Calculated properties

## strontium calcium indium oxide (SrCa$_7$In$_{16}$O$_{32}$) (P-43m, no. 215)
r2SCANh results
volume per atom: 14.3 Å³/atom

## Ti2RhAl (I4/mmm)
r2SCAN meta-GGA results
heat of formation: -0.59 eV atom⁻¹